DFT results

We ran hybrid DFT (HSE06) on GeY3SbS7 (P3m1) and found that its calculated bandgap is 1.66 eV. When YSc2InN4 (I-4m2) (-1% uniaxial strain along [110]) is calculated with DFT-PBEsol, the calculated bandgap is 0.62 eV. We ran DFT (LDA) on tetragonal Al2Cu (P4/mmm) (remark: doubtful) and found that its average Fermi velocity is 10.32 10⁵ m/s. When KLaSn2O6 (P4/mmm) is calculated with MACE-MPA-0 (machine-learned potential), the formation enthalpy is -2.27 eV atom⁻¹.